DFT results

With DFT (PBEsol), we obtain for Ag2TaPO6 (P-1) a direction-averaged hole mass mh (harmonic mean) of 2.745 mₑ, a G_VRH of 25.69 GPa, an E_VRH of 68.73 GPa, a max. Γ phonon freq. (computed cell) of 1060 cm-1, a Poisson's ratio (Voigt–Reuss–Hill average) of 0.338 and a longitudinal sound speed in the polycrystalline material of 4.044 km/s. With DFT (LDA), we obtain for ordered GeS0.5Se0.25Te0.25 (Cm, #8) (remark: doubtful: the gap is so narrow that the bands may be inverted) a direction-averaged hole mass mh (harmonic mean) of 0.469 mₑ. With MGGAC, we obtain for CaLu2SnO6 (R3, #146) (remark: doubtful) a direction-averaged hole mass mh (harmonic mean) of 4.544 mₑ. With DFT (r2SCAN), we obtain for ordered In0.25Ga0.5Al0.25P0.75Sb0.25 (Cm, #8) a direction-averaged hole mass mh (harmonic mean) of 0.241 mₑ, a max. Γ phonon freq. (computed cell) of 391.7 cm-1 and a mixing enthalpy with respect to R3m In3AlP3Sb and R3m Ga3AlP3Sb of 14.86 meV/atom. Calculations on Br3F (Cmc21, #36) with r2SCAN+D3(BJ) yield a direction-averaged hole mass mh (harmonic mean) of 2.365 mₑ. With DFT (r2SCAN), we obtain for scandium vanadate (P2/c, #13) (remark: doubtful) a direction-averaged hole mass mh (harmonic mean) of 1.450 mₑ. Calculations on RbLiZrF6 (P312) with hybrid DFT (HSE06) (remark: doubtful) yield a direction-averaged hole mass mh (harmonic mean) of 6.894 mₑ. Calculations on LuScS2BrCl (Pmm2, #25) with DFT (LDA) (remark: doubtful) yield a direction-averaged hole mass mh (harmonic mean) of 0.551 mₑ.